O8 S2 Sr1 Zn1 [#147] by r2SCAN → hole effective mass (harmonic mean over directions) 2.056 mₑ
CsZnP [P-6m2], -1.6% uniaxial strain along [1-100] by mTASK (remark: doubtful) → hole effective mass (harmonic mean over directions) 0.275 mₑ
Hg1 Se3 Zn2 [#1], lattice fixed to that of Zn$_{2}$HgS$_{3}$ by LDA → hole effective mass (harmonic mean over directions) 0.564 mₑ
ordered ScGa$_{2}$Al$_{0.5}$In$_{0.5}$O$_{6}$ [#5] by PBEsol (remark: doubtful) → hole effective mass (harmonic mean over directions) 2.376 mₑ
S1 Sn1 [#11] by rev-vdW-DF2 → hole effective mass (harmonic mean over directions) 0.134 mₑ [observed: S1 Sn1 (orthorhombic, Pnma): hole mass = 0.95 m_e (density-of-states)]
ordered Ga$_{0.375}$Al$_{0.625}$P$_{0.875}$As$_{0.125}$ [#160] by r2SCAN → hole effective mass (harmonic mean over directions) 0.381 mₑ
face-centered cubic Ar by r²SCAN+D3(BJ) (remark: doubtful) → hole effective mass (harmonic mean over directions) 2.753 mₑ
Rb2KNaCu2Sb2 [Pm] by r2SCAN (remark: doubtful) → hole effective mass (harmonic mean over directions) 0.628 mₑ